Ba(110) on top of La2O3(0001) by r2SCAN+rVV10 (remark: this method failed a lab check: a work of adhesion's change between two substrates) -> ideal work of separation 0.62 J/m2, work of adhesion (limited to the metal's work of cohesion) 0.62 J/m2, equilibrium contact angle 57 degrees
Pd(111)/BaSiF6(11-20) interface by r2SCAN+rVV10 (remark: this method failed a lab check: work of separation) -> ideal work of separation 0.49 J/m2
AgScO2(01-12)/AlSb(110) interface by r2SCAN+rVV10 -> ideal work of separation 0.82 J/m2, smallest cross-interface atomic separation 1.76 Å, interfacial dipole -0.90 eV
P21/m MoTe2(001) on P3121 IrGe4(0001) by r2SCAN+rVV10 -> ideal work of separation 0.98 J/m2, smallest cross-interface atomic separation 2.62 Å, work function difference (film minus the substrate) 0.19 eV